* (010)-oriented Tl2ZrSe3 surface (P21/m), slab thickness = 8.0 Å: mBEEF (remark: doubtful: it includes the strain energy of another functional's geometry) surface energy 0.20 J/m2